First-principles data

Compound; Functional; Result
Al with 0.15% Ca, 120 nm grains and Σ5(310) boundaries; PBE segregation energy in McLean's isotherm; solute left in the grains 0.044 at%
Cu with 0.15% Nb, 120 nm grains and Σ5(310) boundaries; PBE segregation energy in McLean's isotherm; solute left in the grains 0.054 at%
Ag–0.2% Bi with a grain size of 80 nm and Σ5(100) twist grain boundaries; PBE segregation energy in McLean's isotherm; solute left in the grains 0.183 at%
polycrystal of Cu + 0.072% Sn with 200 nm grains separated by Σ5(310) boundaries; PBE segregation energy in McLean's isotherm; solute left in the grains 0.015 at%
Cu with 0.22% Zr, 60 nm grains and Σ5(310) boundaries; PBE segregation energy in McLean's isotherm; solute left in the grains 0.029 at%
polycrystal of Cu + 0.07% In with 120 nm grains separated by Σ5(310) boundaries; PBE segregation energy in McLean's isotherm; solute left in the grains 0.000 at%
polycrystal of Al + 0.3% Y with 200 nm grains separated by Σ5(310) boundaries; VASP (PBEsol) with Borisov's relation; "solute left in the grains 0.236 at%; segregation energy -1.34 eV; log10 of the lifetime in hours 3.61"
polycrystal of Cu + 0.102% Ag with 80 nm grains separated by Σ5(310) boundaries; PBE segregation energy in McLean's isotherm; solute left in the grains 0.002 at%
Cu–0.18% Zr with a grain size of 80 nm and Σ5(100) twist grain boundaries; our DFT code (PBE) with saddles; "solute left in the grains 0.089 at%; segregation energy -0.913 eV; log10 of the lifetime in hours 3.95"
polycrystal of Al + 0.155% Y with 120 nm grains separated by Σ5(310) boundaries; PBE segregation energy in McLean's isotherm; solute left in the grains 0.049 at%
polycrystal of Cu + 0.067% Zr with 120 nm grains separated by Σ5(310) boundaries; our DFT code (PBE) with saddles; "solute left in the grains 0.000 at%; segregation energy -1.63 eV"
polycrystal of Cu + 0.15% Zr with 160 nm grains separated by Σ5(310) boundaries; PBE segregation energy in McLean's isotherm; solute left in the grains 0.078 at%